When W3Tc (space group Fm-3m) is calculated with r2SCAN meta-GGA, the volumetric mass density is 17.38 g cm⁻³, the decomposition energy (negative if stable) is 49 meV atom⁻¹, the atomisation energy per atom is 7.49 eV/atom and the N(EF) is 0.72 per eV per atom.
We ran DFT (PBE) on Sn3Se4 (space group I-43d) and found that its volumetric mass density is 6.40 g cm⁻³, its decomposition energy (negative if stable) is 110 meV atom⁻¹, its atomisation energy per atom is 3.14 eV/atom and its N(EF) is 0.54 per eV per atom.
When LuZrCo4B4 (space group P4/mmm) is calculated with r2SCAN meta-GGA, the volumetric mass density is 8.52 g cm⁻³, the decomposition energy (negative if stable) is 22 meV atom⁻¹, the atomisation energy per atom is 5.94 eV/atom and the N(EF) is 0.46 per eV per atom.
When KAlTiO4 (space group P63) is calculated with r2SCAN meta-GGA, the volumetric mass density is 2.58 g cm⁻³, the decomposition energy (negative if stable) is 16 meV atom⁻¹ and the atomisation energy per atom is 5.98 eV/atom.
When KTl2BSe3 (space group P21/m) is calculated with r2SCAN meta-GGA, the volumetric mass density is 5.74 g cm⁻³, the decomposition energy (negative if stable) is 6 meV atom⁻¹ and the atomisation energy per atom is 3.32 eV/atom.
We ran r2SCAN meta-GGA on WCr6Pt (space group Pm-3) and found that its volumetric mass density is 10.35 g cm⁻³, its decomposition energy (negative if stable) is 309 meV atom⁻¹, its atomisation energy per atom is 4.13 eV/atom and its N(EF) is 0.47 per eV per atom.
When FeTcO3 (space group Pnma) is calculated with r2SCAN+U, the volumetric mass density is 6.35 g cm⁻³ and the decomposition energy (negative if stable) is 37 meV atom⁻¹.
We ran r2SCAN meta-GGA on Ba2YGaTe5 (space group P-1) and found that its volumetric mass density is 5.44 g cm⁻³, its decomposition energy (negative if stable) is 11 meV atom⁻¹ and its atomisation energy per atom is 4.04 eV/atom.